Formula  Space group  Case  Method  Remark  Result  expt.
orthorhombic Hf₄TaVNb₂N₈  Fmm2  -  GGA-PBEsol  -  formation energy -1.6 eV per atom  -
rhombohedral RuIr  R3̄m  Ni dopant on a Ru site, 1 in 16  SevenNet-0 (machine-learned potential)  -  substitution energy 0.5 eV  -
orthorhombic HfTiSi₄  Amm2  -  GGA-PBE  -  formation energy -0.6 eV per atom  -
orthorhombic Ge₂SSe  Pmn2₁  Li dopant on a Ge site (next to 3 S), 12.5% Li  rev-vdW-DF2  -  mean distance from the doped site to its 3 nearest neighbours 2.681 Å; change in volume per atom -4.705 %  -
WMo3N2  Pmm2  neutral W vacancy (site 1 of 2), 24-atom cell  LDA  -  density of states within about 0.4 eV of the Fermi level 0.531 states/eV per atom  -
trigonal NiCo₂Ge₂ (112̄0)  P3m1  3.8 Å film  LDA  -  work function 4.9 eV  -
B20 RuGe  -  -  SevenNet-0 (machine-learned potential)  -  volume 15 Å³ per atom  -
triclinic Mo₃Se₂S₄  P1  2D form, 1 layer  PBE+D3(BJ)  -  computed band gap 1.7 eV  -
Cu7Zn  P2/m  neutral Zn vacancy, 32-atom cell  GGA-PBEsol  -  mean outward shift of the defect site's first shell of neighbours -0.039 Å; largest shift of a host atom 0.141 Å  -
rutile stannic oxide (100)  P4₂/mnm  9.7 Å film  rigid-ion Morse (force field)  -  surface energy 2.2 J/m²  -
CaPt3O4  Pm-3n  neutral Ca vacancy, 32-atom cell, from the pure elements  GGA-PBEsol  doubtful: it includes the strain energy of another functional's geometry  formation energy 5.0 eV  -
Cu3TaSe4  P-43m  S substituting for Se, 1 in 16  MACE-MPA-0 (machine-learned potential)  -  substitution energy -0.2 eV  -
HfVMo2  P2/m  -  GGA-PBEsol  -  density of states within about 0.4 eV of the Fermi level 1.023 states/eV per atom  -
Mg4InSb  R-3m  neutral Mg-on-In antisite, 24-atom cell  GGA-PBEsol  -  density of states within about 0.4 eV of the Fermi level 0.277 states/eV per atom  -
orthorhombic Mn₄Pt₅Ni₇  Cmm2  -  r²SCAN  -  formation energy -0.4 eV per atom  -
M'-type yttrium orthotantalate (010)  -  5.5 Å film  GGA-PBE  -  ionization energy 7.6 eV  -
orthorhombic moly disilicide  Fmmm  neutral Si antisite on the Mo site, under +0.75% of biaxial strain in the (110) plane, 27-atom cell, Si-rich  AM05  doubtful: it includes the strain energy of another functional's geometry  formation energy 2.9 eV  -
monoclinic MgZnCdO₃  Cm  -  r2SCAN+D3(BJ)  doubtful  hole mass (harmonic mean over directions) 0.688 m_e  -
triclinic InGaAl₂O₆  P1  neutral F interstitial, 30-atom cell, from the pure elements  SevenNet-l3i5 (machine-learned potential)  -  formation energy -0.4 eV  -
brookite TiO2  Pbca  (010) surface, 9.2 Å film  GGA-PBE  -  ionization energy 8.0 eV  TiO2 (phase not stated): ionisation energy = 7.3 eV
Ba2Mg  I4/mcm  (101) surface, 8.4 Å film  GGA-PBEsol  -  density of states within about 0.2 eV of the Fermi level 1.674 states/eV per atom  -
tetragonal Si₅C₂Ge₃ (100)  I4̄m2  7.2 Å film  GGA-PBEsol  -  computed band gap 0.0 eV  -
Co2PBr  P-6m2  (11-20) surface, 8.1 Å film  PET-OMat-S (machine-learned potential)  -  surface energy 0.6 J/m²  -
CdZnSiO4  I212121  Al substituting for Si, 1 in 4  TPSS  -  largest spin moment on one atom 0.158 μB  -